Computed values

monoclinic CsRbIn₂Br₆ (Cm, no. 8) by PET-OMat-S+D3(BJ) (machine-learned potential) -> V/N 41.7 Å³/atom
trigonal Cd₃SnS₂Te₂ (P3m1, no. 156), P = 6 GPa by r2SCAN meta-GGA -> V/N 28.2 Å³/atom